Computed values

When the beryllium–silicon complex (Be_B–Si_B) in h-boron nitride (P6₃/mmc) (in the -1 charge state with spin 1/2, roughly C1 point symmetry, at the measured lattice) is calculated with r²SCAN on HSE06 geometries (remark: this charge is never the stable one), the summed spin population Σρ(B) is 0.12 electrons, the summed spin population Σρ(Be) is 0.00 electrons, the summed spin population Σρ(N) is 0.32 electrons and the summed spin population Σρ(Si) is 0.56 electrons.